Task: estimate the DFT-r2SCAN result for Ru diffusion along the Σ3 (112)[1-10] symmetric tilt grain boundary in fcc Cu (remark: this method missed its lab check).
Answer: E(substitutional Ru) − E(most stable Ru state there) 0.00 eV, excess energy of the Ru_Cu–V_Cu defect complex over the most favorable Ru state there 0.75 eV and energy of the Ru interstitial/interstitialcy relative to the lowest-energy Ru configuration there 1.23 eV